Calculated properties

We ran r²SCAN+rVV10 on Si(100)-(2×1), with one H on each dimer atom, after replacing 6.8 H per nm² by F (1.18 nm² cell) (remark: from a provisional projection) and found that its bond-averaged F-Si ICOHP for added F atoms with Si coordination number 1 is -8.17 eV and its mean F-Si bond order (ICOBI) for added F bonded to 1 Si is 0.67. When a rearranged form of amorphous Si3N4 with F and NH, after replacing 0.9 N per nm² by 3 F each (1.16 nm² cell) is calculated with r²SCAN+rVV10 (remark: from a provisional projection; one patch of a glass that a learned potential made), the bond-averaged F-Si ICOHP for added F atoms with Si coordination number 1 is -8.67 eV and the mean F-Si bond order (ICOBI) for added F bonded to 1 Si is 0.64.